Calculated properties

Q: What does rVV10 give for neptunium monotelluride in No. 221?
A: The magnetization M is 2.47 μB per atom.

Task: estimate the vdW-DF-cx result for a thin (11-20)-oriented layer of NSnTi2 (about 8 Å thick (on the ordered crystal's own axes), with Si for the outermost Sn).
Answer: magnetization M 0.01 μB per atom

Q: What does rVV10 give for Te4VZr in No. 10?
A: The magnetization M is 0.23 μB per atom.

Task: estimate the EV93 result for the (11-20) surface plane of CrO6OsTl in No. 149 (7.6 Å film).
Answer: magnetization M 0.11 μB per atom

Task: estimate the r²SCAN result for Co2Ni5Pt2 in No. 12.
Answer: magnetization M 0.94 μB per atom

Q: What does r²SCAN give for Br6DyLiRb2 in No. 123?
A: The magnetization M is 0.50 μB per atom.

Task: estimate the LDA+U result for ferrous niobate in No. 12.
Answer: magnetization M 0.44 μB per atom

Q: What does HSE06 give for the (100) surface plane of InPd2Pu2 in No. 127 (3.7 Å film) (remark: not the ground state)?
A: The magnetization M is 2.24 μB per atom.

Task: estimate the HSE12s result for a thin (0001)-oriented layer of MoRu2 (about 13 Å thick, with Co for the outermost Ru).
Answer: magnetization M 0.92 μB per atom

Task: estimate the PBEsol+SOC result for a thin (0001)-oriented layer of cobalt metal (about 10 Å thick, with Ir for the outermost Co).
Answer: magnetization M 1.05 μB per atom

Task: estimate the r²SCAN result for CoGe2Ir in No. 123.
Answer: magnetization M 0.23 μB per atom

Q: What does BEEF-vdW give for the (11-20) surface of Ba2RhNi in R3m (4.2 Å film)?
A: The magnetization M is 0.17 μB per atom.

Q: What does PBEsol give for the (010) surface plane of Cs2K2O4Os in No. 12 (6.4 Å film)?
A: The magnetization M is 0.22 μB per atom.

Task: estimate the r²SCAN result for a thin (001)-oriented layer of V2W5 (about 14 Å thick ({310} on the underlying cubic axes), with Cr for the outermost W) (remark: doubtful).
Answer: magnetization M 0.23 μB per atom

Task: estimate the LDA result for the (001) surface of NiFe2Se4 in C2/m (5.2 Å film).
Answer: magnetization M 0.09 μB per atom

Q: What does vdW-DF-C09 give for the (001) surface plane of CoCu8 in No. 139 (7.1 Å film)?
A: The magnetization M is 0.12 μB per atom.